gaseous WCp(CO)2(NO), name: dicarbonyl(cyclopentadienyl)(nitrosyl)tungsten by ωB97X-D3(BJ) -> angle at W between the Cp ring center and N 131 deg